[r2SCAN meta-GGA] Mn2NbTi [P4/mmm, no. 123]: reflectance at 450 nm = 59 %, reflectance at 550 nm = 58 %, reflectance at 633 nm = 55 %, reflectance at 650 nm = 54 %
[r2SCAN meta-GGA] ZnCu2Rh [I-4m2, no. 119]: reflectance at 450 nm = 54 %, reflectance at 550 nm = 55 %, reflectance at 633 nm = 57 %, reflectance at 650 nm = 58 %
[r2SCAN meta-GGA] In5Se [C2/m, no. 12]: reflectance at 450 nm = 69 %, reflectance at 550 nm = 70 %, reflectance at 633 nm = 69 %, reflectance at 650 nm = 70 %
[r2SCAN+rVV10] Hf2Te3Se [P-3m1, no. 164]: reflectance at 450 nm = 28 %, reflectance at 550 nm = 42 %, reflectance at 633 nm = 42 %, reflectance at 650 nm = 42 %
[r2SCAN meta-GGA] GeTaS2 [P63/mmc, no. 194]: reflectance at 450 nm = 35 %, reflectance at 550 nm = 43 %, reflectance at 633 nm = 43 %, reflectance at 650 nm = 41 %
[r2SCAN meta-GGA] TiTa2Au [P4mm]: reflectance at 450 nm = 48 %, reflectance at 550 nm = 53 %, reflectance at 633 nm = 55 %, reflectance at 650 nm = 56 %
[r2SCAN+rVV10] Y6Te3Se2S [C2/m]: reflectance at 450 nm = 22 %, reflectance at 550 nm = 41 %, reflectance at 633 nm = 52 %, reflectance at 650 nm = 54 %
[r2SCAN meta-GGA] GaNiIr2 [P4/mmm, no. 123]: reflectance at 450 nm = 53 %, reflectance at 550 nm = 58 %, reflectance at 633 nm = 58 %, reflectance at 650 nm = 59 %
[r2SCAN meta-GGA] AlFe4Y [F-43m, no. 216]: reflectance at 450 nm = 51 %, reflectance at 550 nm = 56 %, reflectance at 633 nm = 54 %, reflectance at 650 nm = 53 %
[r2SCAN meta-GGA] ZrPd2Te4 [Cmcm, no. 63]: reflectance at 450 nm = 48 %, reflectance at 550 nm = 56 %, reflectance at 633 nm = 58 %, reflectance at 650 nm = 59 %
[r2SCAN meta-GGA] In3AuPdSc3 [P-6, no. 174]: reflectance at 450 nm = 47 %, reflectance at 550 nm = 54 %, reflectance at 633 nm = 57 %, reflectance at 650 nm = 58 %
[r2SCAN meta-GGA] Ta5Nb4W [P4/mmm]: reflectance at 450 nm = 49 %, reflectance at 550 nm = 46 %, reflectance at 633 nm = 50 %, reflectance at 650 nm = 53 %
[r2SCAN meta-GGA] Au2Sr3 [P4/mbm, no. 127]: reflectance at 450 nm = 58 %, reflectance at 550 nm = 63 %, reflectance at 633 nm = 70 %, reflectance at 650 nm = 70 %
[r2SCAN meta-GGA] InAgZr2 [I4/mmm, no. 139]: reflectance at 450 nm = 48 %, reflectance at 550 nm = 45 %, reflectance at 633 nm = 46 %, reflectance at 650 nm = 47 %
[r2SCAN meta-GGA] Zn3Cu3Pd2 [Pmmm, no. 47]: reflectance at 450 nm = 52 %, reflectance at 550 nm = 63 %, reflectance at 633 nm = 69 %, reflectance at 650 nm = 70 %
[r2SCAN meta-GGA] NiPdTe [Pnma]: reflectance at 450 nm = 44 %, reflectance at 550 nm = 52 %, reflectance at 633 nm = 56 %, reflectance at 650 nm = 56 %
[r2SCAN meta-GGA] PdAu3In2 [C2/m]: reflectance at 450 nm = 59 %, reflectance at 550 nm = 69 %, reflectance at 633 nm = 74 %, reflectance at 650 nm = 75 %
[r2SCAN meta-GGA] Ba3Pt4In4 [Immm]: reflectance at 450 nm = 45 %, reflectance at 550 nm = 46 %, reflectance at 633 nm = 47 %, reflectance at 650 nm = 47 %
[r2SCAN meta-GGA] Ag2PdMg6 [P-3m1, no. 164]: reflectance at 450 nm = 77 %, reflectance at 550 nm = 81 %, reflectance at 633 nm = 77 %, reflectance at 650 nm = 75 %
[r2SCAN meta-GGA] AuPt2Ba [R-3m, no. 166]: reflectance at 450 nm = 43 %, reflectance at 550 nm = 48 %, reflectance at 633 nm = 55 %, reflectance at 650 nm = 55 %
[r2SCAN meta-GGA] GaZn2Fe [I4/mmm, no. 139]: reflectance at 450 nm = 64 %, reflectance at 550 nm = 59 %, reflectance at 633 nm = 55 %, reflectance at 650 nm = 55 %
[r2SCAN meta-GGA] Ga2Ni4La2Sr [C2/m, no. 12]: reflectance at 450 nm = 52 %, reflectance at 550 nm = 53 %, reflectance at 633 nm = 54 %, reflectance at 650 nm = 54 %
[r2SCAN meta-GGA] AlZn3Mg2 [R-3m, no. 166]: reflectance at 450 nm = 81 %, reflectance at 550 nm = 79 %, reflectance at 633 nm = 80 %, reflectance at 650 nm = 80 %
[r2SCAN meta-GGA] InRh5Zr2 [Pbam, no. 55]: reflectance at 450 nm = 57 %, reflectance at 550 nm = 56 %, reflectance at 633 nm = 55 %, reflectance at 650 nm = 55 %
[r2SCAN meta-GGA] Ga2Mg9Ba [I41/amd, no. 141]: reflectance at 450 nm = 77 %, reflectance at 550 nm = 74 %, reflectance at 633 nm = 74 %, reflectance at 650 nm = 74 %
[r2SCAN meta-GGA] ScCa2S3 [P-3m1, no. 164]: reflectance at 450 nm = 12 %, reflectance at 550 nm = 4 %, reflectance at 633 nm = 15 %, reflectance at 650 nm = 17 %
[r2SCAN meta-GGA] Ga4AgNi3La2 [P-4m2, no. 115]: reflectance at 450 nm = 49 %, reflectance at 550 nm = 55 %, reflectance at 633 nm = 60 %, reflectance at 650 nm = 61 %
[r2SCAN meta-GGA] Sc8As3PSe4 [R-3m]: reflectance at 450 nm = 33 %, reflectance at 550 nm = 28 %, reflectance at 633 nm = 25 %, reflectance at 650 nm = 25 %
[r2SCAN meta-GGA] ZrNb2Al [Cmcm]: reflectance at 450 nm = 51 %, reflectance at 550 nm = 55 %, reflectance at 633 nm = 59 %, reflectance at 650 nm = 59 %
[r2SCAN+rVV10] Bi2In4Mg [Cmmm, no. 65]: reflectance at 450 nm = 66 %, reflectance at 550 nm = 73 %, reflectance at 633 nm = 75 %, reflectance at 650 nm = 76 %
[r2SCAN meta-GGA] CuLaAsF [P4/nmm, no. 129]: reflectance at 450 nm = 49 %, reflectance at 550 nm = 42 %, reflectance at 633 nm = 41 %, reflectance at 650 nm = 42 %
[r2SCAN meta-GGA] InZn2Rh4Zr [P4/mmm, no. 123]: reflectance at 450 nm = 52 %, reflectance at 550 nm = 52 %, reflectance at 633 nm = 54 %, reflectance at 650 nm = 53 %